Crystal & Symmetry & Case & Method & Remark & Result & observed \\
\hline
AsO2 & - & sheet & HSEsol & - & theoretical largest gap near EF 5.421 eV; theoretical HOMO-LUMO gap 5.421 eV & - \\
rhombohedral NbKO₃ & - & Li-for-Nb substitution (Li_{Nb}), substitution level 1/7 & HSE06 & - & theoretical largest gap near EF 3.828 eV; theoretical HOMO-LUMO gap 0.000 eV & - \\
rutile NiF₂ & P4₂/mnm & Cu-for-Ni substitution (Cu_{Ni}), substitution level 1/8 & HSE06 & doubtful & theoretical largest gap near EF 3.892 eV & undoped NiF2 (P42/mnm): band gap = 9.0 eV \\
InCd₂NaS₄ & I4̄2m & - & HISS & - & theoretical largest gap near EF 2.991 eV; theoretical HOMO-LUMO gap 2.991 eV & - \\